First-principles data

## Al3N4Y in Cm, Ru_{Y}, chemically ordered alloy
DFT (r2SCAN) results
remark: this charge state isn't settled
d_min(Ru–N), q = +3: 1.85 Å
distance of the Ru atom from the lattice site, charge +3: 0.04 Å
d_min(Ru–N), q = -1: 2.07 Å
distance of the Ru atom from the lattice site, charge -1: 0.19 Å
d_min(Ru–N), q = -2: 2.07 Å
distance of the Ru atom from the lattice site, charge -2: 0.37 Å

## ordered In0.125Al0.875N in Cm, Ru_{In}, chemically ordered alloy
DFT (r2SCAN) results
d_min(Ru–N), q = +3: 1.87 Å
distance of the Ru atom from the lattice site, charge +3: 0.05 Å
d_min(Ru–N), q = +2: 1.89 Å
distance of the Ru atom from the lattice site, charge +2: 0.09 Å
d_min(Ru–N), q = +1: 1.95 Å
distance of the Ru atom from the lattice site, charge +1: 0.11 Å

## ordered Ga0.125Al0.875N in Cm, Ru_{Al}, chemically ordered alloy, 4b site, 4 N neighbors, mean bond length 1.89 Å
DFT (r2SCAN) results
remark: this charge state isn't settled
d_min(Ru–N), q = -1: 2.11 Å
distance of the Ru atom from the lattice site, charge -1: 0.21 Å

## Al7BN8 in Cm, Ru_{B}, chemically ordered alloy
hybrid DFT (HSE06) results
d_min(Ru–N), q = -1: 2.15 Å
distance of the Ru atom from the lattice site, charge -1: 0.35 Å
d_min(Ru–N), q = -2: 2.24 Å
distance of the Ru atom from the lattice site, charge -2: 0.15 Å